First-principles data

| Crystal | Space group | Method | Result |
|---|---|---|---|
| chalcopyrite-type CuPN2 | - | HSE06 | net moment 0.00 μB per atom |
| tetragonal magnesium phosphide MgP2 | P41212 | r2SCAN | density 2.08 g/cm³; energy above competing phases 60 meV/atom; cohesive energy 3.32 eV/atom |
| tetragonal Cs2Li2Ba2MgF10 | I4/mmm | HSE06 | calculated least direct gap 7.97 eV |
| Pd2TlP2 | I4/mmm | r2SCAN | net moment 0.00 μB per atom |